First-principles data

amorphous-phase InGaZnO4, Zn atom (neighbours O at 1.91, 1.95, 2.01 and 2.12 Å; nearest metal Ga at 3.06 Å; 6.27 Å from the defect) at an O vacancy (charge +1; the missing O was bonded to 2 Ga and 1 Zn; nearest metals Ga at 1.1 Å, Zn at 2.1 Å, Ga at 2.8 Å, Ga at 3.0 Å and Ga at 3.2 Å) / LAK on r²SCAN geometries (remark: a learned potential made the glass; this form is never the stable one in HSE06) / net s spin on the atom (in its PAW sphere) 0.002 electrons / net p spin on the atom (in its PAW sphere) 0.002 electrons / net d spin on the atom (in its PAW sphere) 0.001 electrons
amorphous GaZnO_x (Ga/Zn = 1/1), O atom (neighbours Zn at 1.96 Å (which has 3 O), Zn at 2.03 Å (4 O), Zn at 2.05 Å (4 O), Zn at 2.22 Å (4 O); 4.25 Å from the defect) at an O vacancy holding one H (charge 0; as H on metal; the missing O was bonded to 1 Ga and 3 Zn; nearest metals Ga at 1.9 Å, Zn at 2.4 Å, Zn at 2.6 Å, Ga at 2.8 Å and Zn at 2.9 Å) / HSE06 on r²SCAN geometries (remark: a learned potential made the glass; this form is never the stable one in HSE06) / net s spin on the atom (in its PAW sphere) 0.005 electrons / net p spin on the atom (in its PAW sphere) 0.086 electrons